Computed values

Compound & Symmetry & Method & Result \\
\hline
MgCoSn & P4/nmm & DFT (r2SCAN) & states at the Fermi level per eV per atom of its element (Co 3d) 0.68; states at the Fermi level per eV per atom of its element (Sn 5s) 0.018; states at the Fermi level per eV per atom of its element (Sn 5p) 0.36 \\
MgRh$_{4}$Sn$_{3}$ & No. 139 & DFT (r2SCAN) & calculated band gap with spin-orbit coupling 0.00 eV \\
Cu$_{2}$CrBr$_{6}$ & No. 15 & r2SCAN+U+rVV10 & calculated band gap 0.0 eV \\
Cs$_{2}$SrSnO$_{4}$ & No. 82 & r2SCAN shifted to the HSE06 gap & onset of direct absorption at 1 per μm 4.70 eV; calculated onset above band gap 0.45 eV; onset of direct absorption at 10 per μm 5.16 eV; direct absorption at 589 nm 0.00 per μm; efficiency of an ideal solar cell 0.5 μm thick by direct absorption 0.0 % \\
HfCr$_{6}$Ga$_{6}$ & No. 44 & DFT (r2SCAN) & electrons per atom (filled shells, Hf 5d) 3.0; band centre from the Fermi level (filled shells, Hf 5d) -2.34 eV; electrons per atom (filled shells, Cr 3d) 5.0; band centre from the Fermi level (filled shells, Cr 3d) -2.19 eV; electrons per atom (filled shells, Ga 4s) 1.1; band centre from the Fermi level (filled shells, Ga 4s) -6.60 eV \\
Ta$_{4}$NbW$_{3}$ & No. 47 & DFT (r2SCAN) & resistivity times mean free path along worst axis 8.24 ×10⁻¹⁶ Ω m² \\
LiHf(CO$_{3}$)(PO$_{4}$) & No. 31 & DFT (r2SCAN) & mean Bader basin volume (Li) 3.7 Å³; mean Bader basin volume (Hf) 10.2 Å³; mean Bader basin volume (C) 3.4 Å³; mean Bader basin volume (P) 2.7 Å³; mean Bader basin volume (O) 17.9 Å³ \\
BaIn$_{6}$Ge$_{2}$ & No. 123 & DFT (r2SCAN) & density 6.67 g/cm³ \\
BiCu$_{2}$GaSe$_{4}$ & No. 121 & r2SCAN+rVV10 & mean electron effective mass 0.57 electron masses \\
Ta$_{4}$RuC$_{2}$ & No. 63 & DFT (r2SCAN) & formation energy -0.6 eV per atom \\
Rb$_{2}$CeSc$_{2}$S$_{6}$ & No. 12 & hybrid DFT (HSE06) & calculated least direct gap 2.57 eV; calculated band gap with spin-orbit coupling 2.36 eV \\
CaSc$_{4}$Se$_{5}$ & No. 12 & DFT (r2SCAN) & permittivity at 633 nm (ε1) -2.6; permittivity at 633 nm (ε2) 2.7 \\